Simulation summary

monoclinic MgSi16O32 (#10)
functional: r²SCAN
shear modulus μ: 21 GPa
Young's modulus: 47 GPa

monoclinic Ag2GeTe3 (#9)
functional: r2SCAN+rVV10
shear modulus μ: 12 GPa
Young's modulus: 32 GPa

trigonal NbFe3Ba3Si2O14 (#150)
functional: r2SCAN+U
shear modulus μ: 39 GPa
Young's modulus: 103 GPa

hexagonal C8F (#187)
functional: r²SCAN
shear modulus μ: 95 GPa
Young's modulus: 232 GPa

LiTaCoGa (F-43m)
functional: r2SCAN+rVV10
shear modulus μ: 108 GPa
Young's modulus: 268 GPa

rhombohedral ScAgTe2 (#166)
functional: r²SCAN
shear modulus μ: 17 GPa
Young's modulus: 46 GPa

RbAg2 (P6/mmm)
functional: r2SCAN+rVV10
shear modulus μ: 10 GPa
Young's modulus: 27 GPa

orthorhombic Re4CaSi2 (#65)
functional: r²SCAN
shear modulus μ: 91 GPa
Young's modulus: 228 GPa

monoclinic scandium monocarbide (#15)
functional: GGA-PBEsol
shear modulus μ: 87 GPa
Young's modulus: 217 GPa

TiGeO4 (Cmmm)
functional: r²SCAN
shear modulus μ: 134 GPa
Young's modulus: 338 GPa

trigonal Al3CuNi (#164)
functional: r²SCAN
shear modulus μ: 95 GPa
Young's modulus: 230 GPa

hexagonal LaHTe (#187)
functional: r²SCAN
shear modulus μ: 44 GPa
Young's modulus: 108 GPa

cubic HfRu2Si (#225)
functional: r2SCAN+rVV10
shear modulus μ: 126 GPa
Young's modulus: 323 GPa

tetragonal Ga2AuLiTe4 (#115)
functional: r2SCAN+rVV10
shear modulus μ: 15 GPa
Young's modulus: 40 GPa

MgZnSb2 (Pca21)
functional: r²SCAN
shear modulus μ: 23 GPa
Young's modulus: 59 GPa

Li2Mg12ScAlO16 (R-3m)
functional: r²SCAN
shear modulus μ: 123 GPa
Young's modulus: 292 GPa